Computed values

r2SCAN gives Ti<sub>8</sub>Sn<sub>2</sub>Sb (C2/m) a number of electrons in occupied 3d states per Ti atom of 3.0, a normalized first moment of the occupied Ti 3d projected density of states about E<sub>F</sub> of -1.35 eV, a number of electrons in occupied 5s states per Sn atom of 1.4, a normalized first moment of the occupied Sn 5s projected density of states about E<sub>F</sub> of -8.20 eV, a number of electrons in occupied 5p states per Sn atom of 3.2 and a normalized first moment of the occupied Sn 5p projected density of states about E<sub>F</sub> of -3.10 eV. r2SCAN+rVV10 predicts that C<sub>12</sub>H<sub>10</sub>Br<sub>2</sub>N<sub>2</sub>Zn (P-1) has a number of electrons in occupied 2p states per C atom of 2.8, a carbon 2p band centre (filled states only, valence band top at zero) of -4.77 eV, a number of electrons in occupied 4p states per Br atom of 5.7 and a bromine 4p band centre (filled states only, valence band top at zero) of -0.90 eV. r2SCAN gives Sr<sub>3</sub>PtGe<sub>3</sub> (C2/m) a number of electrons in occupied 5d states per Pt atom of 9.1, a normalized first moment of the occupied Pt 5d projected density of states about E<sub>F</sub> of -3.34 eV, a number of electrons in occupied 4s states per Ge atom of 1.6, a normalized first moment of the occupied Ge 4s projected density of states about E<sub>F</sub> of -8.28 eV, a number of electrons in occupied 4p states per Ge atom of 3.4 and a normalized first moment of the occupied Ge 4p projected density of states about E<sub>F</sub> of -2.17 eV. r2SCAN gives Ca<sub>2</sub>MnCu<sub>3</sub>Ge<sub>4</sub> (P-4m2) a number of electrons in occupied 3d states per Mn atom of 5.6, a normalized first moment of the occupied Mn 3d projected density of states about E<sub>F</sub> of -2.86 eV, a number of electrons in occupied 3d states per Cu atom of 9.7, a normalized first moment of the occupied Cu 3d projected density of states about E<sub>F</sub> of -3.38 eV, a number of electrons in occupied 4s states per Ge atom of 1.6 and a normalized first moment of the occupied Ge 4s projected density of states about E<sub>F</sub> of -8.56 eV. r2SCAN+U gives Rb<sub>3</sub>PuF<sub>6</sub> (C2) a number of electrons in occupied 2p states per F atom of 5.7 and a fluorine 2p band centre (filled states only, valence band top at zero) of -5.02 eV. r2SCAN predicts that La2ScSi2 (P4/mbm) has a number of electrons in occupied 3p states per Si atom of 3.0 and a normalized first moment of the occupied Si 3p projected density of states about E<sub>F</sub> of -2.18 eV. r2SCAN gives K<sub>3</sub>SnF<sub>7</sub> (Cm) a number of electrons in occupied 3p states per K atom of 6.0, a potassium 3p band centre (filled states only, valence band top at zero) of -10.10 eV, a number of electrons in occupied 5s states per Sn atom of 0.6, a tin 5s band centre (filled states only, valence band top at zero) of -5.80 eV, a number of electrons in occupied 5p states per Sn atom of 0.7 and a tin 5p band centre (filled states only, valence band top at zero) of -3.52 eV. r2SCAN gives AgPS<sub>3</sub> (C2/m) a number of electrons in occupied 4d states per Ag atom of 9.9, a silver 4d band centre (filled states only, valence band top at zero) of -2.88 eV, a number of electrons in occupied 3p states per P atom of 2.8, a number of electrons in occupied 3p states per S atom of 4.5 and a sulfur 3p band centre (filled states only, valence band top at zero) of -3.11 eV. r2SCAN+rVV10 predicts that SrCa<sub>2</sub>Cu<sub>2</sub> (Cmc2<sub>1</sub>) has a number of electrons in occupied 3d states per Cu atom of 9.9 and a normalized first moment of the occupied Cu 3d projected density of states about E<sub>F</sub> of -3.03 eV. r2SCAN+U gives MgNi<sub>2</sub>Fe<sub>3</sub>Sb(PO<sub>4</sub>)<sub>6</sub> (P1) a number of electrons in occupied 5p states per Sb atom of 1.1, an antimony 5p band centre (filled states only, valence band top at zero) of -9.17 eV, a number of electrons in occupied 3p states per P atom of 1.0, a phosphorus 3p band centre (filled states only, valence band top at zero) of -7.18 eV, a number of electrons in occupied 2p states per O atom of 5.1 and an oxygen 2p band centre (filled states only, valence band top at zero) of -5.04 eV. r2SCAN gives CsLiZrS<sub>3</sub> (Cmcm) a number of electrons in occupied 5p states per Cs atom of 6.0, a cesium 5p band centre (filled states only, valence band top at zero) of -7.62 eV, a number of electrons in occupied 4d states per Zr atom of 2.6, a number of electrons in occupied 3p states per S atom of 4.9 and a sulfur 3p band centre (filled states only, valence band top at zero) of -1.75 eV. r2SCAN+U gives V<sub>6</sub>O<sub>11</sub>F (Pm) a number of electrons in occupied 3d states per V atom of 2.9, a vanadium 3d band centre (filled states only, valence band top at zero) of -3.52 eV, a number of electrons in occupied 2p states per O atom of 4.9, an oxygen 2p band centre (filled states only, valence band top at zero) of -4.18 eV, a number of electrons in occupied 2p states per F atom of 5.6 and a fluorine 2p band centre (filled states only, valence band top at zero) of -6.70 eV.